First-principles data

The reaction Si3H8(g) → Si2H5* + SiH3* (dissociative adsorption; Si2H5 goes to the Ge atom and SiH3 to the Sn atom) at the two atoms of one dimer (bare Ge and bare Sn) on Ge(001)-(2×1):H surface, apart from the reacting sites (2.56 nm² cell) was studied in r²SCAN+rVV10 (remark: this method missed its lab check on barriers; one fragment hasn't reached its own site; other bonds change too), where its ΔE‡_rev equals 0.30 eV. a Ga dangling bond (backed by three As) near the interface of Al2O3 on In0.5Ga0.5As(110) (1.2 Å into the In0.5Ga0.5As from interface 1, the upper (110) face of In0.5Ga0.5As against Al2O3, total charge 0, reaction: Ga-H + H2O → Ga-OH + H2) was studied in HISS (remark: one path at one site in one model; the products have a lower arrangement; not checked against measurements), where its energy of the transition state relative to the final state equals 0.90 eV and its reaction energy equals -0.01 eV. Within r2SCAN, a Si dangling bond (backed by three C) near the interface of nitrided SiO2 on the polar faces of 4H-SiC (0.7 Å into the 4H-SiC from interface 1, the Si face, (0001), of 4H-SiC against nitrided SiO2, total charge 0, reaction: Si-H + HCl → Si-Cl + H2) (remark: one path at one site in one model; the products have a lower arrangement; not checked against measurements) is found to have an energy of the transition state relative to the final state of 1.18 eV and a reaction energy of -0.09 eV. a normal Si–Si bond in the vicinity of the Si0.75Ge0.25(001)/SiO2 interface (Si0.75Ge0.25 at the in-plane lattice constant of Si) (1.6 Å into the Si0.75Ge0.25 from interface 1, total charge 0, reaction: Si-Si + H2S → Si-SH + H-Si) was studied in r²SCAN+rVV10 (remark: one path at one site in one model; an end point may not be fully relaxed; more than one step, with one saddle converged; the products have a lower arrangement; not checked against measurements), where its energy of the transition state relative to the final state equals 0.98 eV.